DFT results

W (tungsten) (Pm-3n, no. 223), vacancy-trapped iodine, lowest-energy W site, I coordinated by 14 W
functional: r2SCAN meta-GGA
nearest I–W separation: 2.58 Å
I offset from the closest perfect-lattice W position (a vacancy): 0.00 Å